Computed values

[r2SCAN] CsNaCdSe2 (I-4m2): me* = 0.22 m₀
[PBEsol] ZnHfS2O (No. 9): me* = 0.67 m₀
[r2SCAN] ZnCdBr4 (No. 17): me* = 0.39 m₀
[PBEsol] Pb3Ga3Ge2SbO14 (No. 150): me* = 0.51 m₀
[r2SCAN] CsPbSe3 (P-1) (remark: doubtful: two programs disagree under PBEsol): me* = 0.45 m₀
[PBEsol] YGaN2 (No. 10): me* = 0.15 m₀
[r2SCAN] Si2SeO3 (No. 5): me* = 0.44 m₀
[r2SCAN] Cs2AuBr (No. 123): me* = 0.35 m₀